Simulation summary

When β-copper(I) chloride (-0.8% uniaxial strain along [1-100]) is calculated with revPBE, the lowest optical phonon at the zone centre (negative if imaginary) is 27.87 cm⁻¹.
When TiGeO4 [No. 216] (on the lattice of SiGeO4) is calculated with MACE-MPA-0 (machine-learned potential), the lowest optical phonon at the zone centre (negative if imaginary) is -290.2 cm⁻¹.
When ordered SnS0.8Se0.2 [No. 71] is calculated with MACE-MPA-0 (machine-learned potential), the lowest optical phonon at the zone centre (negative if imaginary) is -80.20 cm⁻¹.
We ran SevenNet-0 (machine-learned potential) on Ni3Sn3In [No. 8] and found that its lowest optical phonon at the zone centre (negative if imaginary) is 64.85 cm⁻¹.
We ran DFT (PBE) on MgCd2STe2 [No. 44] (+2% biaxial strain in the (100) plane) and found that its lowest optical phonon at the zone centre (negative if imaginary) is 36.67 cm⁻¹.
We ran DFT (PBE) on calcium hydride chloride [No. 129] and found that its lowest optical phonon at the zone centre (negative if imaginary) is 105.8 cm⁻¹, its mean electronic relative permittivity is 3.465 and its long-wavelength refractive index (mean over directions) is 1.861.
When Li2AgSb [No. 63] (+0.8% biaxial strain in the (001) plane) is calculated with DFT (LDA), the lowest optical phonon at the zone centre (negative if imaginary) is 25.97 cm⁻¹.
When Ag2PdH4 [No. 139] is calculated with PET-OMat-S (machine-learned potential), the lowest optical phonon at the zone centre (negative if imaginary) is -343.6 cm⁻¹.
When ordered GaP0.5Sb0.5 [No. 115] (+2% biaxial strain in the (001) plane) is calculated with DFT (PBEsol), the lowest optical phonon at the zone centre (negative if imaginary) is 69.25 cm⁻¹.
We ran PET-OMat-S (machine-learned potential) on HfNbAl3C4 [No. 187] and found that its lowest optical phonon at the zone centre (negative if imaginary) is 56.67 cm⁻¹.
When ordered TiS0.25Se1.75 [No. 156] is calculated with GFN1-xTB (tight binding) (remark: doubtful: it relaxed to a cell whose proportions differ from the given one's by over 8%), the lowest optical phonon at the zone centre (negative if imaginary) is -45.64 cm⁻¹.
We ran PET-MAD-S 1.6 (machine-learned potential) on Bi2O2Se [I4/mmm] and found that its lowest optical phonon at the zone centre (negative if imaginary) is 39.95 cm⁻¹.
We ran DFT (PBEsol) on tetragonal strontium magnesium molybdate (+1.2% uniaxial strain along [100]) and found that its lowest optical phonon at the zone centre (negative if imaginary) is -44.20 cm⁻¹.
When MgZnO2 [R-3m] (+2.4% biaxial strain in the (0001) plane) is calculated with rigid-ion Morse (force field), the lowest optical phonon at the zone centre (negative if imaginary) is 177.0 cm⁻¹.
We ran DFT (PBEsol) on AuGaTe2 [No. 166] and found that its lowest optical phonon at the zone centre (negative if imaginary) is 60.97 cm⁻¹.
When gallium oxide [No. 160] is calculated with DFT (PBE), the lowest optical phonon at the zone centre (negative if imaginary) is 120.3 cm⁻¹.
We ran PET-MAD-S 1.6 (machine-learned potential) on ordered ZnSnP1.5As0.5 [No. 5] and found that its lowest optical phonon at the zone centre (negative if imaginary) is 81.82 cm⁻¹.
When MnFe2Co [No. 156] is calculated with MACE-MPA-0 (machine-learned potential), the lowest optical phonon at the zone centre (negative if imaginary) is 87.09 cm⁻¹.
When a 2D slab of YZrCl2 (+1.2% biaxial strain in its plane) is calculated with PET-MAD-S 1.6 (machine-learned potential), the lowest optical phonon at the zone centre (negative if imaginary) is 70.12 cm⁻¹.
When WMoS4 [P-6m2] is calculated with PBE+D3(BJ), the lowest optical phonon at the zone centre (negative if imaginary) is 33.86 cm⁻¹, the mean electronic relative permittivity is 12.18 and the long-wavelength refractive index (mean over directions) is 3.489.
When fluorite-type CoSi2 [Fm-3m] (+1% uniaxial strain along [111]) is calculated with GFN1-xTB (tight binding), the lowest optical phonon at the zone centre (negative if imaginary) is 301.1 cm⁻¹.
We ran DFT (PBE) on TaAlN2 [No. 164] and found that its lowest optical phonon at the zone centre (negative if imaginary) is 191.9 cm⁻¹.
When MgCd2SSe2 [No. 44] is calculated with PET-OMat-S (machine-learned potential), the lowest optical phonon at the zone centre (negative if imaginary) is 44.05 cm⁻¹.
We ran DFT (PBEsol) on indium antimonide-I (+3% biaxial strain in the (001) plane) and found that its lowest optical phonon at the zone centre (negative if imaginary) is 167.2 cm⁻¹.